Calculated properties

According to PBEsol on HSE06 geometries, an interstitial Fe atom (Feᵢ) in β-Si₃N₄ (P6₃/m) (charge -2, spin 1, about Cs symmetry, nucleus: Fe with 4 Si at 2.29 to 2.42 Å and 3 N at 2.37 to 2.45 Å, part of the defect and with the most spin) (remark: transition-metal guests' couplings missed their lab check; the orbital term is left out, and may be large) has an A_iso(⁵⁷Fe) of 39.7 MHz and an anisotropic ⁵⁷Fe hyperfine coupling constant b (A∥ = a + 2b) of 0.86 MHz.

According to PBEsol on HSE06 geometries, an Al substitutional complexed with an interstitial Fe atom (Al_Si–Feᵢ) in Si (charge +1, spin 2, about Cs symmetry, nucleus: Fe with 1 Al at 2.45 Å and 9 Si at 2.47 to 2.90 Å, part of the defect and with the most spin) (remark: transition-metal guests' couplings missed their lab check; the orbital term is left out, and may be large) has an A_iso(⁵⁷Fe) of -9.02 MHz and an anisotropic ⁵⁷Fe hyperfine coupling constant b (A∥ = a + 2b) of -0.59 MHz.

According to r²SCAN on HSE06 geometries, an interstitial Fe atom (Feᵢ) in α-Al₂O₃ (charge -1, spin 1/2, about C1 symmetry, nucleus: Fe with 3 O at 1.86 to 2.08 Å and 3 Al at 2.14 to 2.26 Å, part of the defect and with the most spin) (remark: transition-metal guests' couplings missed their lab check; this charge is never the stable one; the orbital term is left out, and may be large) has an A_iso(⁵⁷Fe) of -28.3 MHz and an anisotropic ⁵⁷Fe hyperfine coupling constant b (A∥ = a + 2b) of -15.1 MHz.

At the HSE level, interstitial Fe in 4H-SiC (P63mc) (4H polytype, charge +1, spin 3/2, about C3v symmetry, nucleus: Fe with 6 C at 2.08 to 2.37 Å and 6 Si at 2.15 to 2.48 Å, part of the defect and with the most spin) (remark: transition-metal guests' couplings missed their lab check; the orbital term is left out, and may be large) shows an A_iso(⁵⁷Fe) of -15.7 MHz and an anisotropic ⁵⁷Fe hyperfine coupling constant b (A∥ = a + 2b) of 3.26 MHz.

According to DD-PBE0 on HSE06 geometries, Fe on Zn's site in wurtzite ZnO (P63mc) (charge +1, spin 5/2, about C3v symmetry, nucleus: Fe with 4 O at 1.89 to 1.90 Å, part of the defect and with the most spin) (remark: transition-metal guests' couplings missed their lab check; the orbital term is left out, and may be large) has an A_iso(⁵⁷Fe) of -18.8 MHz and an anisotropic ⁵⁷Fe hyperfine coupling constant b (A∥ = a + 2b) of 0.02 MHz.

According to HSE, a Fe-for-Ga substitution complexed with a N-site vacancy (Fe_Ga–V_N) in GaN (charge 0, spin 2, about Cs symmetry, nucleus: Fe with 3 N at 1.99 to 2.03 Å, part of the defect and with the most spin) (remark: transition-metal guests' couplings missed their lab check; the orbital term is left out, and may be large) has an A_iso(⁵⁷Fe) of -11.0 MHz and an anisotropic ⁵⁷Fe hyperfine coupling constant b (A∥ = a + 2b) of 5.50 MHz.